First-principles data

crystal & space group & functional & unit-cell parameter a [angstrom] & unit-cell edge length b [angstrom] & unit-cell parameter c [angstrom] & density ρ [g cm⁻³] & average distance from each atom to its closest neighbor [angstrom] & conventional-cell β [deg] & experiment \\
\hline
MgSiO$_{3}$ & #12 & PBEsol & 10.69 & 2.800 & 6.336 & 3.635 & 1.777 & 104.8 & MgSiO3 (enstatite, Pbca): density 3.2 g/cm³ (298 K) \\